Simulation summary

With MACE-MPA-0 (machine-learned potential), we obtain for CuIn₃La₄ [Pmm2] (remark: without LO-TO splitting) a highest optical phonon frequency at Γ of 143 cm⁻¹.
With HSE06, we obtain for ordered Hf₀.₅Ti₀.₅PtW [Imm2] (remark: without LO-TO splitting) a highest optical phonon frequency at Γ of 257 cm⁻¹.